First-principles data

Compound  Symmetry  Functional  Remark  CBM effective mass [m_e]
HgBeZn2S4  R3m  mTASK  -  0.30
CdZnGeSe4  I-4  TASK  -  0.24
GaAl4As5  Cm  GGA-PBEsol  doubtful  0.32
MnZn3Te4  P-42m  r2SCAN+rVV10  -  0.17
Be2Zn3Se4Te  R3m  r²SCAN  -  0.17
Ag2ZnGeTe4  I-4  r²SCAN  -  0.06
NaFe2IO6  R3  r2SCAN+rVV10  doubtful  5.12
SnPb3Se2Te2  R3m  rVV10  -  0.12